According to r2SCAN meta-GGA, the recoil ejection of H from the surface of Si(111), with one CH3 on each top Si atom (kick along the outward normal to the H atom, which has 1 H-C bond to the surface and is outermost, 1.15 nm² cell at 0 K) (remark: this method missed its lab check on differences between elements' cohesive energies) has a frozen-atom removal energy (to take neutral H far away with every atom frozen) of 4.62 eV. At the RPBE on r2SCAN geometries level, the recoil ejection of SiH2 from the surface of H-terminated Si0.5Ge0.5(100)-(2×1) (one H per dimer atom) after addition of 1.6 HCl per nm² (kick along the outward normal to the group SiH2 as a whole, which has 1 Si-Si and 1 Si-Ge bonds to the surface and whose Si lies 1.87 Å below the highest atom, 1.22 nm² cell at 0 K) (remark: not checked against measurements) shows a frozen-atom removal energy (to take neutral SiH2 far away with every atom frozen) of 4.13 eV. At the RPBE on r2SCAN geometries level, the recoil ejection of O from the surface of bare α-quartz SiO2(0001), closed by siloxane bridges (kick 25° from the outward normal at a random open azimuth to the O atom, which has 2 O-Si bonds to the surface and is outermost, 1.44 nm² cell at 0 K) (remark: not checked against measurements) shows a frozen-atom removal energy (to take neutral O far away with every atom frozen) of 8.29 eV. According to r2SCAN+rVV10 on r2SCAN geometries, the recoil ejection of MoO from the surface of monolayer of MoS2, then modified (S replaced by O: 2.9 per nm²) (kick along the outward normal to the group MoO as a whole with ligands that it shared with its neighbours, which has 4 Mo-S, 1 Mo-O and 2 O-Mo bonds to the surface and whose Mo lies 1.66 Å below the highest atom, 1.40 nm² cell at 0 K) (remark: not checked against measurements) has a frozen-atom removal energy (to take neutral MoO far away with every atom frozen) of 15.82 eV. According to r2SCAN meta-GGA, the recoil ejection of OH from the surface of hydroxylated monoclinic HfO2(001), with 7.6 bridging OH per nm² (kick along the outward normal to the group OH as a whole, which has 2 O-Hf bonds to the surface and whose O lies 0.51 Å below the highest atom, 1.06 nm² cell at 0 K) (remark: not checked against measurements) has a frozen-atom removal energy (to take neutral OH far away with every atom frozen) of 6.11 eV. According to HSE06 on r2SCAN geometries, the recoil ejection of H from the surface of β-Si3N4(0001) with 6.0 Cl and 6.0 NH per nm² (T = 0 K, cell area A = 1.50 nm², outward recoil ⊥ surface, H bound to 1 surface N, height −1.01 Å relative to the topmost atom) (remark: not checked against measurements) has a frozen-atom removal energy (to take neutral H far away with every atom frozen) of 5.11 eV.